## ordered Zr0.75Ti0.25O2 in P-43m, no. 215
DFT (PBEsol) results
remark: doubtful
hole mass (harmonic mean over directions): 2.269 m_e